Calculated properties

| compound | space group | theory | remark | ΔE_f [eV per atom] |
|---|---|---|---|---|
| RbKCdO2 | I4mm | PBEsol | - | -1.11 |
| HgTeSe2 | C2/m | PET-OMat-S (machine-learned potential) | doubtful: it includes the strain energy of another functional's geometry | -0.07 |
| Pt5Ag4 | I4/mmm | SevenNet-0 (machine-learned potential) | - | 0.04 |
| CdHg2S2Se | Cmc2_1 | HSE06 | - | -0.43 |
| Ta3Si5Ge | C2 | PBEsol | - | -0.53 |
| Mo3ReS6Te2 | Pmm2 | r²SCAN+D3(BJ) | - | -0.73 |
| Zr3SiS8 | P-3m1 | rVV10 | - | -1.34 |
| Pb3SnSe2Te2 | Cm | LDA | doubtful: it includes the strain energy of another functional's geometry | -0.40 |
| Zn4SiGeSe8 | I-4 | optPBE-vdW | doubtful: it includes the strain energy of another functional's geometry | -0.42 |
| Ti2MoFe | P4/mmm | LDA | doubtful: it includes the strain energy of another functional's geometry | -0.23 |
| Cs2IBr3 | Cm | PET-OMAD-S (machine-learned potential) | - | -1.38 |
| Ca3Ag2Al7 | R-3m | optB88-vdW | doubtful: it includes the strain energy of another functional's geometry | -0.38 |